With optB86b-vdW, we obtain for the (1 0 0) surface plane of PtPdGeSi in Pmn21, no. 31 (thickness t = 7.2 Å) (remark: doubtful: it includes the strain energy of another functional's geometry) a surface formation energy of 1.58 J/m^2. Calculations on the neutral S_Sb defect in KSbS2 in C2/c, no. 15 (32-atom supercell) with GGA-PBE yield an average nearest-neighbor outward relaxation at the defect site of -0.127 angstrom and a max. displacement of host atoms of 0.298 angstrom. With r²SCAN, we obtain for the Ag_Cd defect (site 2 of 3) in BaCd11 in I41/amd, no. 141 (substituted fraction x = 1/22) a substitutional energy of 0.07 eV. With GGA-PBEsol, we obtain for the Zn_Al defect in zinc-blende AlAs (substituted fraction x = 1/16) a calculated max. energy gap near E_F of 1.368 eV and a calculated E_LUMO − E_HOMO of 0.000 eV. Experiment gives undoped AlAs (F-43m) a band gap of 2.2 eV (298 K). With SevenNet-0 (machine-learned potential), we obtain for the neutral V_Sc defect in In2ScAlO6 in P-6m2, no. 187 (40-atom supercell, referenced to the pure elements) a defect formation enthalpy ΔH_f of 12.84 eV. With GGA-PBEsol, we obtain for the (0001) surface plane of hexagonal La2O3 (thickness t = 12.1 Å) a surface formation energy of 0.77 J/m^2. Calculations on ordered AlAs0.25Sb0.75 in Cm, no. 8 with GGA-PBEsol (remark: doubtful) yield a mean clamped-ion dielectric constant of 11.71 and an orientationally averaged refractive index in the long-wavelength limit of 3.422. With revPBE, we obtain for a (110) film of YPbPS (about 12 Å thick (on the ordered crystal's own axes)) (remark: doubtful) a density of states within about 0.2 eV of the Fermi energy of 0.068 states/eV per atom.